Calculated properties

ordered Hf0.75Zr0.25O2 [I-42m, No. 121], neutral Hf vacancy (site 2 of 2), 24-atom simulation cell by DFT-PBE → mean outward shift of the defect site's first shell of neighbours 0.148 Å, largest shift of a host atom 0.191 Å
CoScLiH5 [P4/nmm, No. 129], neutral antisite Co on the Li sublattice, 32-atom simulation cell by DFT-PBE → mean outward shift of the defect site's first shell of neighbours -0.099 Å, largest shift of a host atom 0.458 Å